Computed values

* trigonal Si₃N₄(101̄0)/tetragonal BaTiO₃(110): r²SCAN+rVV10 work of separation 2.90 J/m2, minimum distance across the interface d_min 1.66 Å, interface dipole Δ 4.70 eV
* Os contact on diamond(001): r²SCAN with HSE06 band edges (remark: this method failed its lab check) electron barrier height 4.40 eV, hole barrier height 0.89 eV
* Pm-3m ZrRh3(110) on Pbam Bi2Al4O9(010): r²SCAN+rVV10 minimum distance across the interface d_min 2.04 Å, interface dipole Δ 0.13 eV
* Hf(101̄0)/Ca₄As₂O(001) stack: r²SCAN+rVV10 with HSE06 band edges (remark: this method failed a lab check: a barrier's change between two metals on one substrate) electron barrier height 0.01 eV, hole barrier height 1.85 eV
* TiGa₃(101)/Te(101̄0) stack: r²SCAN+rVV10 with HSE06 band edges (remark: this method failed a lab check: a barrier's change between two metals on one substrate) electron barrier height 0.22 eV, hole barrier height 0.20 eV
* Y₃Ge₅(011)/MgGeAs₂(100): r²SCAN+rVV10 minimum distance across the interface d_min 2.46 Å, interface dipole Δ 0.06 eV
* TbMg(110)/Sc₃InN(110): r²SCAN+rVV10 work of separation 1.68 J/m2, minimum distance across the interface d_min 2.50 Å, contact potential difference Φ(TbMg) − Φ(Sc₃InN) 0.76 eV
* In₂O₃(112̄0) (corundum type) covered by Ir(001): r²SCAN+rVV10 (remark: this method failed a lab check: a work of adhesion's change between two substrates) work of separation 2.20 J/m2, adhesion work (no more than twice the surface energy of the metal) 2.20 J/m2, equilibrium contact angle 112 degrees